IrCuO4 (I41md) by MACE-MPA-0 (machine-learned potential) (remark: without LO-TO splitting) → highest zone-center phonon frequency 649 cm⁻¹
TaPt6Ga (P4/mmm) by PBEsol → density of states within about 0.4 eV of the Fermi level 0.319 states/eV per atom